Computed values

With LAK on r2SCAN geometries, we obtain for an O vacancy (charge +1; the missing O was bonded to 1 In and 2 Zn; nearest metals In at 2.0 Å, Zn at 2.1 Å, Zn at 2.2 Å, In at 3.3 Å and Ga at 3.5 Å) in amorphous phase of In-Ga-Zn-O with 3:1:2 cation stoichiometry (remark: not checked against measurements; a learned potential made the glass; this form is never the stable one in HSE06) an overall ESR hyperfine broadening from In, Ga and H nuclei (standard deviation σ) of 275.0 mT, an overall ESR hyperfine broadening from In, Ga and H nuclei (standard deviation σ, single dominant nucleus excluded) of 6.9 mT and a spin participation number divided by the number of atoms in the cell (N ≈ 170) of 0.052. Calculations on the adsorbed product of the step O-Hf(C5H5)(NMe2)2* → O-Hf(C5H5)(NMeCH2)* + HNMe2 (earlier: HfCp(NMe2)3 binds at O-H and loses NMe2 as HNMe2) on hydroxylated α-cristobalite SiO₂(101) (single silanols, 4.9 OH/nm²) (adsorbed at an areal density of 0.61/nm²) with r2SCAN on r2SCAN+rVV10 geometries (remark: the product may have lower forms) yield an E_vac(with adsorbate) − E_vac(without adsorbate) of -0.16 eV. With r2SCAN+rVV10//rev-vdW-DF2, we obtain for the elementary step CoH(PF₃)₄* → Co(PF₃)₄* + H* at the Al/Co-terminated (110) surface of CoAl (remark: the same calculation in rev-vdW-DF2 missed its lab check; the slab's lower magnetic state isn't used) an activation energy from the adsorbed reactant of 0.38 eV and an apparent activation energy relative to the gas-phase reactant of -0.24 eV. With a collision-limit estimate on ωB97M(2)//PBE0-D3(BJ) with Lindemann falloff, we obtain for the gas-phase reaction Al(CH3CH(CH2)CH3)2(CH3) → Al(CH3CH(CH2)CH3)2 + CH3 (remark: not checked against measurements) a log10 of the upper-bound first-order rate constant (s⁻¹) at 300 °C under 100 Pa of N₂ of -14.3. Calculations on the gas-phase dissociative electron attachment e⁻ + Me-amd → CH3NCCH3⁻ + NMe (parent molecule: the neutral radical of the N,N'-dimethylacetamidinato ligand) with ωB97M-V//ωB97X-D3(BJ) (remark: not checked against measurements) yield a reaction threshold energy from thermochemistry at 0 K of 2.84 eV. Calculations on the asymmetric 33.6° grain boundary (-2 -13 5)/(-3 -3 2) (Σ33) in CsCl-type RhAl with LAK + Landauer transport (remark: the same calculation in r2SCAN missed its lab check on pure metals' clean boundaries; a form of nearly equal energy has another resistance) yield an area-normalized resistance of 3.96 fΩ m², an average electron reflection coefficient, incident from the (2̄ 1̄3 5) grain of 63.0 %, an average electron reflection coefficient, incident from the (3̄ 3̄ 2) grain of 61.7 % and an areal Landauer conductance of 0.1574 ×10¹⁵ S/m². Calculations on the gas-phase dissociation SnEt3Cl⁻ → SnEt3 + Cl⁻ with ωB97M-V//ωB97X-D3(BJ) (remark: not checked against measurements) yield an energy of dissociation at 0 K of 0.91 eV. Calculations on polar o-ZrO₂ with 3.12% of the cations replaced by Ba and 1.56% of the O sites left vacant as compensation (uniform switching through the tetragonal structure, (001) film, ε_biax = 0%, one quasirandom Zr₃₁BaO₆₃ cell) with HSE06 on r2SCAN+rVV10 geometries (remark: not checked against measurements; the reversed state isn't stable) yield an energy barrier to attain the tetragonal phase of 37.7 meV per formula unit.